First-principles data

Within GGA-PBEsol, the potassium iridium fluoride KIrF$_6$ (R$\bar{3}$m) is found to have a shear modulus (Hill average) of 6.11 GPa, a Young's modulus (Hill average) of 16.37 GPa, an elastic constant C11 of 27.36 GPa, an elastic constant C12 of 16.85 GPa, an elastic constant C13 of 8.80 GPa and an elastic constant C33 of 29.47 GPa.

FLi$_3$Te (Pm$\bar{3}$m) was studied in GGA-PBEsol, where its shear modulus (Hill average) equals 32.31 GPa, its Young's modulus (Hill average) equals 77.38 GPa, its elastic constant C11 equals 80.39 GPa, its elastic constant C12 equals 23.74 GPa, its elastic constant C44 equals 35.28 GPa and its Poisson's ratio (Hill average) equals 0.197.

Within GGA-PBEsol, the potassium aluminum telluride KAlTe$_2$ (C2/c) is found to have a shear modulus (Hill average) of 6.68 GPa, a Young's modulus (Hill average) of 17.33 GPa, a Poisson's ratio (Hill average) of 0.296, a longitudinal speed of sound in a polycrystal of 2.480 km/s, a transverse speed of sound in a polycrystal of 1.334 km/s and an elastic Debye temperature of 134.9 K.

In2Al3GaN6 (Pm) was studied in PET-MAD-S 1.6+D3(BJ) (machine-learned potential), where its shear modulus (Hill average) equals 96.87 GPa, its Young's modulus (Hill average) equals 246.9 GPa, its highest zone-centre vibration of the computed cell equals 780.3 cm⁻¹, its energy of mixing from InGa2N3 and InAl2N3 in the Pmn21 structure equals -4.396 meV/atom, its Poisson's ratio (Hill average) equals 0.274 and its Vickers hardness (empirical estimate) equals 14.63 GPa.

Within PET-OMat-S (machine-learned potential), ScInW2O8 (P-3m1) is found to have a shear modulus (Hill average) of 16.13 GPa, a Young's modulus (Hill average) of 41.41 GPa, an elastic constant C11 of 85.15 GPa, an elastic constant C12 of 39.92 GPa, an elastic constant C13 of 15.04 GPa and an elastic constant C33 of 29.35 GPa.

Sc5PtAu4 (P4/mmm) was studied in PET-OMat-S (machine-learned potential), where its shear modulus (Hill average) equals 27.22 GPa, its Young's modulus (Hill average) equals 75.20 GPa, its elastic constant C11 equals 124.7 GPa, its elastic constant C12 equals 96.03 GPa, its elastic constant C13 equals 97.59 GPa and its elastic constant C33 equals 120.2 GPa.

Within PET-OMat-S (machine-learned potential), the Sr-Pd-Zn-Ga compound SrPdZnGa$_2$ (I$\bar{4}$m2) is found to have a shear modulus (Hill average) of 17.79 GPa, a Young's modulus (Hill average) of 48.64 GPa, an elastic constant C11 of 103.9 GPa, an elastic constant C12 of 29.22 GPa, an elastic constant C13 of 49.47 GPa and an elastic constant C33 of 85.97 GPa.

Within PET-MAD-S 1.6 (machine-learned potential), K2N2F (C2/m) is found to have a shear modulus (Hill average) of 13.90 GPa, a Young's modulus (Hill average) of 35.41 GPa, a Poisson's ratio (Hill average) of 0.274, a longitudinal speed of sound in a polycrystal of 4.424 km/s, a transverse speed of sound in a polycrystal of 2.470 km/s and an elastic Debye temperature of 311.0 K.

Within PET-MAD-S 1.6 (machine-learned potential), Li2BaSiTe4 (I-42m) is found to have a shear modulus (Hill average) of 15.16 GPa, a Young's modulus (Hill average) of 38.57 GPa, an elastic constant C11 of 52.31 GPa, an elastic constant C12 of 22.60 GPa, an elastic constant C13 of 18.75 GPa and an elastic constant C33 of 35.02 GPa.

Within PET-OMAD-S (machine-learned potential), ZrMoN (P4/nmm) is found to have a shear modulus (Hill average) of 133.3 GPa, a Young's modulus (Hill average) of 338.7 GPa, an elastic constant C11 of 398.6 GPa, an elastic constant C12 of 178.2 GPa, an elastic constant C13 of 156.3 GPa and an elastic constant C33 of 432.0 GPa.

the Pt-Cu compound Pt$_8$Cu (I4/mmm) was studied in EAM (force field), where its shear modulus (Hill average) equals 72.41 GPa, its Young's modulus (Hill average) equals 200.0 GPa, its elastic constant C11 equals 386.7 GPa, its elastic constant C12 equals 205.5 GPa, its elastic constant C13 equals 246.4 GPa and its elastic constant C33 equals 350.3 GPa.

AlAsGa$_2$S$_3$ (Cm) was studied in MACE-MPA-0 (machine-learned potential), where its shear modulus (Hill average) equals 21.89 GPa, its Young's modulus (Hill average) equals 55.74 GPa, its highest zone-centre vibration of the computed cell equals 461.4 cm⁻¹, its Poisson's ratio (Hill average) equals 0.273, its longitudinal speed of sound in a polycrystal equals 4.514 km/s and its transverse speed of sound in a polycrystal equals 2.522 km/s.